First-principles data

When MoCo3Al2 intermetallic (space group #123) is calculated with PET-OMat-S (machine-learned potential), the bulk modulus B is 198 GPa.
We ran rVV10 on ordered MoVS3.5Se0.5 (space group #156) and found that its near-Fermi-level density of states (DOS, window half-width ≈ 0.4 eV) is 0.250 states/eV per atom, its spin polarization P close to the Fermi level is -34.89 % and its maximum spin magnetic moment on a single atom is 0.785 μ_B.
When VPd11 intermetallic (space group #65) is calculated with PBEsol, the lowest zone-center optical phonon frequency (negative if imaginary) is 108.9 cm^-1.
We ran AM05 on a (010)-oriented surface of YHfNi2Al4 intermetallic (space group #38) (8.1 Å thick film) and found that its near-Fermi-level density of states (DOS, window half-width ≈ 0.2 eV) is 0.570 states/eV per atom.
When YIr3 intermetallic (space group #12) is calculated with PBEsol, the near-Fermi-level density of states (DOS, window half-width ≈ 0.4 eV) is 0.905 states/eV per atom.
When K2SrCd2O4 (potassium strontium cadmium oxide) (space group #12) is calculated with PBEsol, the lowest zone-center optical phonon frequency (negative if imaginary) is 72.97 cm^-1.
We ran LDA on Cl substituting for Te (next to 4 Cd) in Cd3Hg2Te5 (space group Cm) (1 in 15) (remark: doubtful: it includes the strain energy of another functional's geometry) and found that its energy of substitution is 0.1 eV.
We ran PBEsol on a (100)-oriented surface of MnRu3 intermetallic (space group #59) (8.3 Å thick film) and found that its near-Fermi-level density of states (DOS, window half-width ≈ 0.2 eV) is 1.137 states/eV per atom, its spin polarization P close to the Fermi level is -4.37 % and its maximum spin magnetic moment on a single atom is 2.602 μ_B.
When the (110) surface of K2PdF4 (space group C2/m) (15.0 Å film) is calculated with PBEsol, the computed band gap E_g is 1.9 eV.
We ran MN15-L on Tl2TeCl4Br2 (space group I4/m) and found that its computed band gap E_g is 2.7 eV.
When a sheet of VSe2 (space group Cmce) (1 layer) is calculated with r²SCAN+D3(BJ), the cleavage energy E_cl is 0.4 J/m².
We ran PET-OMAD-S (machine-learned potential) on neutral V(W) (site 1 of 3) in ordered Ta0.5Nb0.5W2Mo (space group #115) (32-atom supercell, referenced to the pure elements) and found that its formation energy is 4.7 eV.
When ordered Ta2W2.5Mo0.5 (space group #123) is calculated with PET-MAD-S 1.6 (machine-learned potential), the average volume per atom is 17 Å³ per atom.
We ran HSE06 on a neutral Pt vacancy (site 5 of 5) in La2Pt8P (space group Cm) (33-atom cell, from the pure elements) (remark: doubtful: it includes the strain energy of another functional's geometry) and found that its formation energy is 2.2 eV.
When Al4Te5S (space group Cm) is calculated with PBEsol, the ΔH_f is -0.5 eV per atom.
When neutral V(Se) (site 1 of 6) in BaB2SiSe6 (space group #1) (cell size N_atoms = 30) is calculated with WC, the computed widest DOS gap near the Fermi level E_F is 1.486 eV and the computed energy separation between the highest filled and lowest empty states is 1.486 eV.